| Compound | Case | Functional | Remark | Initial-state contribution to the O 1s binding energy shift from the average over O atoms in the defect-free film [eV] |
|---|---|---|---|---|
| a-InGaZnO4 at a low density of 5.53 g/cm³ | O atom (neighbours Zn at 1.93 Å (which has 4 O), Zn at 2.01 Å (4 O), In at 2.17 Å (5 O), In at 2.43 Å (5 O)), quenched structure 1, no defects | r2SCAN | not checked against measurements; a learned potential made the glass | 0.18 |